Relaxed structures from a DFT study of the aqueous oxidation of the Si-Ge bond of Si(GeH3)(OH)2-GeH3 (a cluster model of SiGe) by H2SO5; 3 further explicit waters, its parts already together, multistep oxidation

They can include metastable forms and fragments. Learned potentials proposed many of the starting structures.

An intermediate (2 Ge, 16 H, 10 O, 1 S and 1 Si atoms, singlet), relaxed in B3LYP-D4 in a continuum of water:
30
pbc="F F F"
O -0.041 -0.031 -3.146
Si -0.091 -0.347 -1.119
O -0.369 -1.923 -1.568
Ge -1.899 1.242 -1.095
Ge 2.197 0.351 -0.946
O -0.367 -0.579 0.677
O 0.604 -1.51 1.259
S -0.183 -2.84 1.86
O -0.864 -3.44 0.722
O -1.1 -2.343 2.876
O 0.955 -3.576 2.364
O -0.429 -0.187 4.435
O -0.127 1.263 2.449
O 0.614 2.378 -3.981
H 0.24 0.876 -3.483
H -0.578 -2.537 -0.834
H -1.46 2.563 -1.763
H -3.079 0.675 -1.916
H -2.418 1.576 0.318
H 3.148 -0.719 -1.53
H 2.449 1.655 -1.735
H 2.621 0.614 0.516
H -0.236 0.595 1.679
H 0.437 -0.7 -3.665
H -0.703 -1.031 3.999
H -1.176 0.08 4.994
H 0.787 1.6 2.415
H -0.248 0.693 3.35
H -0.088 2.96 -3.645
H 1.406 2.643 -3.485

The reactants' complex (2 Ge, 16 H, 10 O, 1 S and 1 Si atoms, singlet), relaxed in B3LYP-D4 in a continuum of water:
30
pbc="F F F"
O -0.976 1.889 -0.759
Si -0.187 0.659 -1.524
O -0.954 -0.841 -1.151
Ge 2.05 0.612 -0.684
Ge -0.4 0.781 -3.908
O -1.132 0.32 1.876
O -1.063 -0.749 2.84
S -0.189 -2.001 2.209
O -0.836 -2.318 0.932
O -0.384 -2.994 3.237
O 1.169 -1.517 2.036
O 2.421 0.311 3.748
O -2.653 -1.926 -2.572
O 0.498 2.076 2.951
H -1.846 2.178 -1.078
H -1.706 -1.301 -1.771
H 2.591 -0.827 -0.703
H 2.902 1.473 -1.637
H 2.136 1.199 0.731
H 0.077 2.162 -4.395
H -1.869 0.575 -4.33
H 0.465 -0.312 -4.564
H -0.854 -1.368 -0.281
H 2.083 -0.41 3.175
H 3.311 0.5 3.414
H 0.86 2.625 2.238
H -3.53 -1.892 -2.155
H -2.744 -1.432 -3.406
H -0.498 1.004 2.274
H 1.262 1.522 3.257
